Sc2HfRu3 (P4/mmm, #123) / DFT (r2SCAN) / ΔE_f: -0.71 eV per atom
HfAuIn (Cmcm, #63) / r²SCAN+SOC (remark: doubtful: it includes the strain energy of another functional's geometry) / ΔE_f: -0.39 eV per atom
MoNi5 (F-43m) / hybrid DFT (HSE06) / ΔE_f: 0.24 eV per atom
Ca2RuSi2 (C2/m, #12) / DFT (PBEsol) / ΔE_f: -0.60 eV per atom